Calculated properties

formula & symmetry & functional & result \\
\hline
GeBi2Sb2Se7 & P3m1, no. 156 & rev-vdW-DF2 & volume 27.0 Å³ per atom \\
TaNbV2N4 & Pm, no. 6 & GGA-PBE & shortest distance from V to its first shell of neighbours 2.065 Å; longest distance from V to its first shell of neighbours 2.229 Å \\